Calculated properties

CaMnCl₄ in P2/m, no. 10 was studied in DFT (PBEsol), where its net magnetic moment equals 0.8 μB/atom.

CrAsSe in Pca2₁, no. 29 (spins 90° spiral) was studied in HSE06 hybrid DFT, where its net magnetic moment equals 0.0 μB/atom.

Within r2SCAN meta-GGA, UNiP₂ in P4/nmm, no. 129 (+1.5% biaxial strain in the (001) plane) is found to have a net magnetic moment of 0.3 μB/atom.

Within HSE06 hybrid DFT, Cs₂FeF₅ in P4/mmm, no. 123 (on the lattice of Rb2FeF5) is found to have a net magnetic moment of 0.0 μB/atom.

Within r2SCAN meta-GGA, PbVO₂H in P4/mmm, no. 123 is found to have a net magnetic moment of 0.0 μB/atom.

Within PBEsol+SOC, vanadium(IV) oxide in Pbcn, no. 60 is found to have a net magnetic moment of 0.3 μB/atom.

Within PBEsol+SOC, Mn₂SbBi in R3̄m, no. 166 is found to have a net magnetic moment of 2.0 μB/atom.

Within HSE06 hybrid DFT, Li2MnZrSe4 in P2/m (spins alternating (010) planes) is found to have a net magnetic moment of 0.0 μB/atom.

LaTiAl2O6 in P-3m1 (on the lattice of LaLuAl2O6) was studied in r2SCAN meta-GGA, where its net magnetic moment equals 0.1 μB/atom.

Within DFT (PBEsol), MnMoAs₂ in Pmn2₁, no. 31 (spins 90° spiral) is found to have a net magnetic moment of 0.0 μB/atom.

Within HSE06+D3, alpha-oxygen in C2/m, no. 12 (at 1.5 GPa) is found to have a net magnetic moment of 1.0 μB/atom.

Mn3Ge in Pm-3m (+1.5% shear strain between [001] and [110]) was studied in mBEEF, where its net magnetic moment equals 1.8 μB/atom. When unstrained Mn3Ge (D0_22, I4/mmm) is measured, the saturation moment per atom is 0.23 μB (298 K, composition Mn3.4Ge).

Within DFT-LDA, Fe₇Ni in Pmmm, no. 47 (-1.5% biaxial strain in the (001) plane) is found to have a net magnetic moment of 2.2 μB/atom.

FeCo₂Ni₂Pt in Amm2, no. 38 (Amm2 order with 50% unlike pairs) was studied in DFT (PBEsol), where its net magnetic moment equals 1.3 μB/atom.

Ti2NbTe4 in C2/m was studied in HSE06 hybrid DFT (remark: doubtful: the run may have ended in a false, metastable or unconverged electronic or spin state), where its net magnetic moment equals 0.2 μB/atom.

Within DFT-LDA, FePtPdNi in P2/m is found to have a net magnetic moment of 1.1 μB/atom.

CrIn2Se2S2 in Imma (spins alternating (110) planes) was studied in DFT (PBEsol), where its net magnetic moment equals 0.0 μB/atom.

Within HSE06 hybrid DFT, Sc₄Mn₄PbSi₃ in I4mm, no. 107 (spins alternating (110) planes) is found to have a net magnetic moment of 0.0 μB/atom.

FePt₂Pd in Pmmm, no. 47 (on the lattice of FePt2Ni) was studied in rVV10, where its net magnetic moment equals 0.9 μB/atom.

Fe₃Au₂ in P4/mmm, no. 123 (on the lattice of Fe3Ni2) was studied in r2SCAN meta-GGA, where its net magnetic moment equals 1.7 μB/atom.

Within TM, IrAuF₆ in R3̄, no. 148 is found to have a net magnetic moment of 0.2 μB/atom.

MnFeZn4 in Immm was studied in vdW-DF-cx, where its net magnetic moment equals 0.9 μB/atom.

Cs₂CuNiCl₆ in P3̄m1, no. 164 was studied in r2SCAN+rVV10, where its net magnetic moment equals 0.3 μB/atom.

PtNi₇ in P6̄m2, no. 187 was studied in DFT (PBEsol), where its net magnetic moment equals 0.6 μB/atom.

CaMnRuGe₂ in I4̄m2, no. 119 (spins parallel) was studied in r2SCAN meta-GGA, where its net magnetic moment equals 0.6 μB/atom.

Within r2SCAN+rVV10, Co₄RuNi in P6̄m2, no. 187 is found to have a net magnetic moment of 1.3 μB/atom.

CoPt₇ in I4/mmm, no. 139 (-0.8% biaxial strain in the (001) plane) was studied in SOGGA, where its net magnetic moment equals 0.4 μB/atom.

alpha-diiron trioxide in R3̄c, no. 167 was studied in optB88-vdW+SOC, where its net magnetic moment equals 1.2 μB/atom. As measured, it has a saturation moment per atom of 0.002 μB (α (hematite), in a saturating field, along perpendicular to [111], weak ferromagnetic moment of canted antiferromagnet).

Co₄Al₃Si in P4/mmm, no. 123 (at 2.5 GPa) was studied in HSE06 hybrid DFT, where its net magnetic moment equals 0.2 μB/atom.

cesium trichlorocobaltate(II) in P6₃/mmc, no. 194 (+1.5% biaxial strain in the (0001) plane) was studied in DFT (PBEsol), where its net magnetic moment equals 0.6 μB/atom.

Pt₇Ni₄ in P1̄, no. 2 (+1% biaxial strain in the (010) plane) was studied in r2SCAN meta-GGA, where its net magnetic moment equals 0.6 μB/atom.

HgIrF₆ in R3̄, no. 148 was studied in r2SCAN+rVV10, where its net magnetic moment equals 0.1 μB/atom.